According to HSE06 ΔSCF on r²SCAN geometries, a Ga atom (neighbours O at 1.82, 1.85 and 1.85 Å; H at 1.66 Å; nearest metal Zn at 3.02 Å; 1.66 Å from the defect) at an O vacancy holding two H (charge +2; as one H on metal and a hydroxyl; the missing O was bonded to 1 In, 1 Ga and 1 Zn; nearest metals In at 2.0 Å, Ga at 2.0 Å, Zn at 2.5 Å, Zn at 2.9 Å and Ga at 2.9 Å) in melt-quenched amorphous InGaZnO₄ (quench rate 3 K/ps) (remark: not checked against measurements; a learned potential made the glass; without the cell's charged background, about 0.2 eV higher per unit of positive charge) has a Ga 2p binding energy relative to the average for gallium in the defect-free film of 0.40 eV.